Calculated properties

Task: estimate the r²SCAN+rVV10 result for the band of the O-H stretch of weakly hydrogen-bonded OH bonded to Si (the lower in wavenumber of 2 such; one mode per cell) at the reacting site before the step O-H* + Ir(MeCp)(chd) → O-Ir(chd)* + MeCpH (chd = 1,3-cyclohexadiene) on hydroxylated (101) face of α-cristobalite SiO2 with 4.9 OH nm⁻² present as single silanols (slab model with a cell area of 1.6 nm²).
Answer: mean length of the bonds involved in the stretch 0.968 Å, k∥ (Cartesian, interatomic, along the bond) 47.1 eV/Å² and hydrogen-bonded H···O separation 2.30 Å

Q: What does r²SCAN+rVV10 give for the band of the N-C stretch of CH2 bonded to C and N (mixed with the N-C stretch of CH3 bonded to N; one mode per cell) at the reacting site after the step Si-H* + Hf(NEtMe)4 → Si-NEtMe* + HfH(NEtMe)3 on Si(100)-(2×1), with one H on each dimer atom (1.2 nm² cell) (remark: the product may have lower forms)?
A: The mean length of the bonds involved in the stretch is 1.460 Å, the k∥ (Cartesian, interatomic, along the bond) is 18.3 eV/Å² and the contribution of the assigned motion to the band is 43 %.

Q: What does rev-vdW-DF2 give for the band of the C-H stretch of CH3 bonded to Si (the higher in wavenumber of 2 such; one mode per cell) at the reacting site after the step SiMe3(NMe2) → SiMe3* + NMe2* on bare β-Si3N4(0001) (1.5 nm² cell) (remark: the product may have lower forms)?
A: The mean length of the bonds involved in the stretch is 1.098 Å.

Task: estimate the GGA-PBEsol result for the band of the In-O stretch of OH bonded to Al and In (mixed with the bend of OH bonded to Al and In; the higher in wavenumber of 2 such; one mode per cell) at the reacting site before the step O-H* + O-AlMe2* → (O)2AlMe* + CH4 (earlier: AlMe3 monomer binds at O-H and loses Me as CH4) on amorphous InGaZnO4 with 6.9 OH/nm² (slab model with a cell area of 1.2 nm²) (remark: one small patch, and a learned potential made the glass).
Answer: mean length of the bonds involved in the stretch 2.179 Å

Q: What does rev-vdW-DF2 give for the band of the symmetric Mo-C stretch of CH3 bonded to three Mo (one mode per cell) at the reacting site after the step Pt(MeCp)Me3 → Pt(MeCp)Me2* + Me* on clean Mo(110) surface (slab model with a cell area of 1.1 nm²) (remark: other bonds also changed, which the equation doesn't show; the product may have lower forms)?
A: The mean length of the bonds involved in the stretch is 2.375 Å.

Task: estimate the rev-vdW-DF2 result for the band of the C-C stretch of CH bonded to two C and Ru (mixed with the skeletal bend at Ru bonded to two C and 9 Ru; bend of CH bonded to two C and Ru; the 3rd highest in wavenumber of 4 such; one mode per cell) at the reacting site after the step C5H5* → C5H4* + H* (earlier: Cp is adsorbed alone) on bare Ru(0001) (1.0 nm² cell) (remark: the product may have lower forms).
Answer: mean length of the bonds involved in the stretch 1.467 Å

Q: What does rev-vdW-DF2 give for the band of the Mo-F stretch of F bonded to Mo (one mode per cell) at the reacting site after the step O-H* + (O)2MoF4* → (O)3MoF3* + HF (earlier: MoF6 binds at O-H and loses F as HF, then the grafted group loses F as HF to another O-H) on hydroxylated α-Al2O3(0001) surface with 15.3 bridging OH groups per nm² (slab model with a cell area of 1.4 nm²) (remark: the product may have lower forms)?
A: The mean length of the bonds involved in the stretch is 1.888 Å.